[r2SCAN+rVV10] Pm-3m KMgF3(100) on P-4m2 AlGaAs2(100) [zincblende (110)], fit 4: work of separation = 0.470 J/m2, shortest nearest-neighbor distance across the interface = 1.88 angstrom, interface dipole potential = -0.802 eV
[r2SCAN+rVV10] monoclinic TaSb₂(001) deposited on orthorhombic AlInN₂(110) [wurtzite (10-10)] (remark: this method failed a lab check: work of separation): work of separation = 2.42 J/m2